First-principles data

Within r²SCAN, Sc5Ge2Bi in I4/mcm is found to have a Sc spin moment magnitude (with SOC) of 0.23 Bohr magnetons and a net spin magnetisation including spin-orbit coupling of 2.05 μB per formula unit.